DFT results

crystal; symmetry; functional; result
Ba2Pd2Ga; #43; r2SCAN meta-GGA; "barium 5d density of states at the Fermi energy per eV per barium atom 0.52; palladium 4d density of states at the Fermi energy per eV per palladium atom 0.29; gallium 4s density of states at the Fermi energy per eV per gallium atom 0.037; gallium 4p density of states at the Fermi energy per eV per gallium atom 1.18"
MgBi2; P4/nmm; r²SCAN+rVV10; "bismuth 6s density of states at the Fermi energy per eV per bismuth atom 0.015; bismuth 6p density of states at the Fermi energy per eV per bismuth atom 0.36"
W2Co3Si; #194; r2SCAN meta-GGA; "tungsten 5d density of states at the Fermi energy per eV per tungsten atom 1.01; cobalt 3d density of states at the Fermi energy per eV per cobalt atom 0.92; silicon 3p density of states at the Fermi energy per eV per silicon atom 0.11"
SrAuZn2In; #44; r2SCAN meta-GGA; "strontium 4d density of states at the Fermi energy per eV per strontium atom 0.73; gold 5d density of states at the Fermi energy per eV per gold atom 0.087; zinc 3d density of states at the Fermi energy per eV per zinc atom 0.009; indium 5s density of states at the Fermi energy per eV per indium atom 0.052; indium 5p density of states at the Fermi energy per eV per indium atom 0.72"
Cu3V4S8; #8; r2SCAN meta-GGA; "copper 3d density of states at the Fermi energy per eV per copper atom 0.098; vanadium 3d density of states at the Fermi energy per eV per vanadium atom 0.52; sulfur 3p density of states at the Fermi energy per eV per sulfur atom 0.090"
Ca3Ag4Au4; #71; r2SCAN meta-GGA; "calcium 3d density of states at the Fermi energy per eV per calcium atom 0.29; silver 4d density of states at the Fermi energy per eV per silver atom 0.037; gold 5d density of states at the Fermi energy per eV per gold atom 0.042"
LaYSeS; #160; r2SCAN meta-GGA; "lanthanum 5d density of states at the Fermi energy per eV per lanthanum atom 0.71; lanthanum 4f density of states at the Fermi energy per eV per lanthanum atom 0.16; yttrium 4d density of states at the Fermi energy per eV per yttrium atom 0.52; selenium 4p density of states at the Fermi energy per eV per selenium atom 0.060; sulfur 3p density of states at the Fermi energy per eV per sulfur atom 0.046"
Sm3Bi7; Immm; r²SCAN+rVV10; "samarium 5d density of states at the Fermi energy per eV per samarium atom 0.42; bismuth 6s density of states at the Fermi energy per eV per bismuth atom 0.036; bismuth 6p density of states at the Fermi energy per eV per bismuth atom 0.54"
ordered Cu3Ga0.5Al0.5; #25; r2SCAN meta-GGA; "copper 3d density of states at the Fermi energy per eV per copper atom 0.11; gallium 4s density of states at the Fermi energy per eV per gallium atom 0.11; gallium 4p density of states at the Fermi energy per eV per gallium atom 0.44; aluminum 3p density of states at the Fermi energy per eV per aluminum atom 0.46"
Ti4MnRh5; P4/mmm; r2SCAN meta-GGA; "titanium 3d density of states at the Fermi energy per eV per titanium atom 1.13; manganese 3d density of states at the Fermi energy per eV per manganese atom 0.15; rhodium 4d density of states at the Fermi energy per eV per rhodium atom 0.59"
Sr2MgPd4P3; P-4m2; r2SCAN meta-GGA; "strontium 4d density of states at the Fermi energy per eV per strontium atom 0.38; palladium 4d density of states at the Fermi energy per eV per palladium atom 0.40; phosphorus 3p density of states at the Fermi energy per eV per phosphorus atom 0.58"
Ti2Ni2Pt2ZnAl; #115; r2SCAN meta-GGA; "titanium 3d density of states at the Fermi energy per eV per titanium atom 1.06; nickel 3d density of states at the Fermi energy per eV per nickel atom 0.89; platinum 5d density of states at the Fermi energy per eV per platinum atom 0.30; zinc 3d density of states at the Fermi energy per eV per zinc atom 0.008; aluminum 3p density of states at the Fermi energy per eV per aluminum atom 0.34"
TiNbGe2Sb2; #99; r2SCAN meta-GGA; "titanium 3d density of states at the Fermi energy per eV per titanium atom 0.77; niobium 4d density of states at the Fermi energy per eV per niobium atom 0.63; germanium 4s density of states at the Fermi energy per eV per germanium atom 0.011; germanium 4p density of states at the Fermi energy per eV per germanium atom 0.098; antimony 5s density of states at the Fermi energy per eV per antimony atom 0.008; antimony 5p density of states at the Fermi energy per eV per antimony atom 0.13"
Mg3Ga2Al2; #71; r2SCAN meta-GGA; "gallium 4s density of states at the Fermi energy per eV per gallium atom 0.10; gallium 4p density of states at the Fermi energy per eV per gallium atom 0.37; aluminum 3p density of states at the Fermi energy per eV per aluminum atom 0.34"
Rb3Cu2Br2Cl5; #139; r²SCAN+U+rVV10; "copper 3d density of states at the Fermi energy per eV per copper atom 0.37; bromine 4p density of states at the Fermi energy per eV per bromine atom 0.088; chlorine 3p density of states at the Fermi energy per eV per chlorine atom 0.16"
TaNb5Rh2; P-4m2; r2SCAN meta-GGA; "tantalum 5d density of states at the Fermi energy per eV per tantalum atom 0.40; niobium 4d density of states at the Fermi energy per eV per niobium atom 0.53; rhodium 4d density of states at the Fermi energy per eV per rhodium atom 0.37"
LaY2Se3; #164; r²SCAN+rVV10; "lanthanum 5d density of states at the Fermi energy per eV per lanthanum atom 0.88; lanthanum 4f density of states at the Fermi energy per eV per lanthanum atom 0.24; yttrium 4d density of states at the Fermi energy per eV per yttrium atom 0.78; selenium 4p density of states at the Fermi energy per eV per selenium atom 0.074"
BaRh5P3; #63; r2SCAN meta-GGA; "barium 5d density of states at the Fermi energy per eV per barium atom 0.14; rhodium 4d density of states at the Fermi energy per eV per rhodium atom 0.43; phosphorus 3p density of states at the Fermi energy per eV per phosphorus atom 0.19"
Pd6Zn3In; #11; r2SCAN meta-GGA; "palladium 4d density of states at the Fermi energy per eV per palladium atom 0.20; zinc 3d density of states at the Fermi energy per eV per zinc atom 0.008; indium 5s density of states at the Fermi energy per eV per indium atom 0.080; indium 5p density of states at the Fermi energy per eV per indium atom 0.40"
Pd3Bi2As2; #14; r2SCAN meta-GGA; "palladium 4d density of states at the Fermi energy per eV per palladium atom 0.29; bismuth 6s density of states at the Fermi energy per eV per bismuth atom 0.046; bismuth 6p density of states at the Fermi energy per eV per bismuth atom 0.48; arsenic 4s density of states at the Fermi energy per eV per arsenic atom 0.061; arsenic 4p density of states at the Fermi energy per eV per arsenic atom 0.63"
V2RhGa; #139; r2SCAN meta-GGA; "vanadium 3d density of states at the Fermi energy per eV per vanadium atom 0.46; rhodium 4d density of states at the Fermi energy per eV per rhodium atom 0.43; gallium 4s density of states at the Fermi energy per eV per gallium atom 0.007; gallium 4p density of states at the Fermi energy per eV per gallium atom 0.088"
YSc4In5; #123; r2SCAN meta-GGA; "yttrium 4d density of states at the Fermi energy per eV per yttrium atom 0.75; scandium 3d density of states at the Fermi energy per eV per scandium atom 0.85; indium 5s density of states at the Fermi energy per eV per indium atom 0.025; indium 5p density of states at the Fermi energy per eV per indium atom 0.22"
Ta2FeSi2; #12; r2SCAN meta-GGA; "tantalum 5d density of states at the Fermi energy per eV per tantalum atom 0.54; iron 3d density of states at the Fermi energy per eV per iron atom 0.80; silicon 3p density of states at the Fermi energy per eV per silicon atom 0.068"
Y2Mg15Zn2; #166; r2SCAN meta-GGA; "yttrium 4d density of states at the Fermi energy per eV per yttrium atom 1.22; zinc 3d density of states at the Fermi energy per eV per zinc atom 0.003"
Ni6Cu2Al; #136; r2SCAN meta-GGA; "nickel 3d density of states at the Fermi energy per eV per nickel atom 1.04; copper 3d density of states at the Fermi energy per eV per copper atom 0.21; aluminum 3p density of states at the Fermi energy per eV per aluminum atom 0.17"
Hg5In4Cl4; #12; r²SCAN+rVV10; "mercury 5d density of states at the Fermi energy per eV per mercury atom 0.004; indium 5s density of states at the Fermi energy per eV per indium atom 0.094; indium 5p density of states at the Fermi energy per eV per indium atom 0.13; chlorine 3p density of states at the Fermi energy per eV per chlorine atom 0.048"
SrCa4Mg2; #65; r2SCAN meta-GGA; "strontium 4d density of states at the Fermi energy per eV per strontium atom 1.35; calcium 3d density of states at the Fermi energy per eV per calcium atom 0.86"
ZrCo3Si2; C2/m; r2SCAN meta-GGA; "zirconium 4d density of states at the Fermi energy per eV per zirconium atom 0.39; cobalt 3d density of states at the Fermi energy per eV per cobalt atom 0.51; silicon 3p density of states at the Fermi energy per eV per silicon atom 0.11"
CoPtBe2; #225; r2SCAN meta-GGA; "cobalt 3d density of states at the Fermi energy per eV per cobalt atom 0.46; platinum 5d density of states at the Fermi energy per eV per platinum atom 0.11"
V7Ge; #200; r2SCAN meta-GGA; "vanadium 3d density of states at the Fermi energy per eV per vanadium atom 0.89; germanium 4s density of states at the Fermi energy per eV per germanium atom 0.009; germanium 4p density of states at the Fermi energy per eV per germanium atom 0.052"
La3SnS2; #71; r²SCAN+rVV10; "lanthanum 5d density of states at the Fermi energy per eV per lanthanum atom 0.50; lanthanum 4f density of states at the Fermi energy per eV per lanthanum atom 0.097; tin 5s density of states at the Fermi energy per eV per tin atom 0.004; tin 5p density of states at the Fermi energy per eV per tin atom 0.25; sulfur 3p density of states at the Fermi energy per eV per sulfur atom 0.044"
LaY2As3; #71; r²SCAN+rVV10; "lanthanum 5d density of states at the Fermi energy per eV per lanthanum atom 0.070; lanthanum 4f density of states at the Fermi energy per eV per lanthanum atom 0.019; yttrium 4d density of states at the Fermi energy per eV per yttrium atom 0.059; arsenic 4s density of states at the Fermi energy per eV per arsenic atom 0.00; arsenic 4p density of states at the Fermi energy per eV per arsenic atom 0.064"